Formula; Symmetry; Case; Functional; Remark; Substitution energy [eV]
Sc₂Se₂Te; Immm; bismuth-for-tellurium substitution (Bi_Te), 1 in every 9 substituted; HSE06; -; 2.11
Y₂S₂Se; Immm; phosphorus-for-sulfur substitution (P_S), 1 in every 14 substituted; LDA; doubtful: it includes the strain energy of another functional's geometry; 3.47
Hf₃Sr₂S₈; C2/m; chlorine-for-sulfur substitution (Cl_S) (site 1 of 3), 1 in every 16 substituted; PET-MAD-S 1.6 (machine-learned potential); -; -0.12
silver tetracyanoborate (AgBC₄N₄); P4̄3m; tellurium-for-boron substitution (Te_B), 1 in every 4 substituted; r²SCAN+D3(BJ)-ATM; doubtful: it includes the strain energy of another functional's geometry; 5.91
Sc2SbTe; R-3m; Zr substituting for Sc, 1 in 14; LDA; doubtful: it includes the strain energy of another functional's geometry; 1.08
NbTa₂B₆; P3̄1m; zirconium-for-tantalum substitution (Zr_Ta), 1 in every 6 substituted; PBEsol; -; -1.11
AlZr₃N₂; P6₃/mmc; niobium-for-zirconium substitution (Nb_Zr) (6-fold site), 1 in every 24 substituted; PET-OMat-S (machine-learned potential); -; 1.63
PdRhYCa; F4̄3m; lithium-for-palladium substitution (Li_Pd), 1 in every 8 substituted; HSE06; doubtful: it includes the strain energy of another functional's geometry; 1.49
Ni2B; I4/mcm; Cd substituting for Ni, 1 in 16; r2SCAN; -; 2.31
ZrTe5; Cmcm; Bi substituting for Zr, 1 in 6; r²SCAN+rVV10; doubtful; 3.99
W₃NbS₃Se₅; Pm; arsenic-for-sulfur substitution (As_S) (site 2 of 3), 1 in every 6 substituted; r²SCAN+SOC; doubtful: it includes the strain energy of another functional's geometry; 1.92
α-tungsten diphosphide; -; vanadium-for-tungsten substitution, 1 in every 12 substituted; r2SCAN; -; -0.88
ordered In₀.₅Al₀.₅N; Cm; zinc-for-aluminum substitution (Zn_Al) (site 2 of 3), 1 in every 8 substituted; rMS-RPBEl; doubtful: it includes the strain energy of another functional's geometry; 4.21
reidite (zirconium(IV) silicate); -; indium-for-silicon substitution (In_Si), 1 in every 10 substituted; MACE-MPA-0 (machine-learned potential); -; 5.64
AlGa₂In₃N₆; R3; silicon-for-gallium substitution (Si_Ga) (site 1 of 2), 1 in every 4 substituted; PBEsol+D3(BJ); doubtful: it includes the strain energy of another functional's geometry; -0.37
BaCuSi2P3; P21/m; La substituting for Ba, 1 in 6; PBEsol; -; 0.54
Cu2ZnSiO4; C2/m; S substituting for O (4-fold site), 1 in 16; r2SCAN; -; 3.70
SnAg₂BaS₃Se; P1; manganese-for-silver substitution (Mn_Ag) (site 2 of 2), 1 in every 8 substituted; r²SCAN+rVV10; doubtful: it includes the strain energy of another functional's geometry; -0.27
roquesite (copper indium disulfide); -; iron-for-indium substitution (Fe_In), 1 in every 8 substituted; PBEsol; -; 0.95
MgCdHg3Te5; Cm; As substituting for Te (next to 3 Cd and 1 Hg), 1 in 15; mBEEF; doubtful: it includes the strain energy of another functional's geometry; 1.33
Nb2MnPd; P4/mmm; Cu substituting for Pd, 1 in 8; PBEsol; -; 1.08
Sn6GeSi5; Pm; Sb substituting for Si (site 3 of 5), 1 in 10; LDA; doubtful: it includes the strain energy of another functional's geometry; 0.35
Pb₈S₃Se₃Te₂; Pm; indium-for-lead substitution (In_Pb) (site 1 of 8), 1 in every 16 substituted; LDA; -; 0.43
Sn₂InMg₉; P4/mmm; lead-for-indium substitution (Pb_In), 1 in every 4 substituted; LDA; doubtful: it includes the strain energy of another functional's geometry; 0.13
CdThNAs; R3̄m; sulfur-for-nitrogen substitution (S_N), 1 in every 8 substituted; r2SCAN; -; 0.35
Ga₅Ca₃; P2₁/m; silicon-for-gallium substitution (Si_Ga) (site 1 of 3), 1 in every 20 substituted; r2SCAN; -; 0.06
Pt₃Si; C2/m; iridium-for-platinum substitution (Ir_Pt) (site 2 of 3), 1 in every 24 substituted; PBEsol; -; 0.47
YLiFr₂At₆; I4/mmm; bromine-for-astatine substitution (Br_At), 1 in every 18 substituted; r2SCAN; -; -0.77
tritin tetraoxide (Sn₃O₄); P2₁/c; iron-for-tin substitution (Fe_Sn) (3-fold site), 1 in every 12 substituted; HSE06; doubtful: it includes the strain energy of another functional's geometry; 0.48
Sn₃Ge₈Si; Pmm2; phosphorus-for-tin substitution (P_Sn) (next to 2 Si and 2 Sn), 1 in every 12 substituted; HSE06; -; 0.14
VTa₂Si₂; P4/mbm; hafnium-for-vanadium substitution (Hf_V), 1 in every 6 substituted; PBEsol; -; -0.16
Pt₃Fe; P4/mmm; zinc-for-iron substitution (Zn_Fe), 1 in every 8 substituted; PBEsol; -; -0.68